Task: estimate the TPSS result for the neutral sulfur self-interstitial in tetragonal RbCu4S3 (space group P4/mmm) (32-atom cell) (remark: doubtful).
Answer: electronic DOS in a window of about ±0.4 eV centered on the Fermi energy 0.398 states/eV per atom

Q: What does DFT-PBEsol give for orthorhombic hafnium titanate(010) (space group P21212) (10.1 Å film)?
A: The E_surf is 1.29 J/m^2.